{"compound": "CaCd₂P₂", "space_group": "No. 164", "system": "at 3 GPa", "method": "GGA-PBE", "electron effective mass m* [m_0]": 0.12}
{"compound": "PtPdSi", "space_group": "No. 189", "method": "SevenNet-l3i5 (machine-learned potential)", "lowest optical phonon frequency at Γ (imaginary shown as negative) [cm-1]": 34.44}